Calculated properties

Within PBEsol on HSE06 geometries, the zirconium–strontium complex (Zr_Hf–Sr_Hf) in baddeleyite-type hafnium dioxide (charge -1, spin 1/2, about C1 symmetry, nucleus: Hf with 7 O at 2.02 to 2.42 Å, 2.03 Å from the atom with the most spin) (remark: the isotropic part lacks core polarization) is found to have an isotropic ¹⁷⁷Hf hyperfine coupling a of -16.8 MHz and an axial ¹⁷⁷Hf hyperfine coupling b (A∥ = a + 2b) of -0.70 MHz.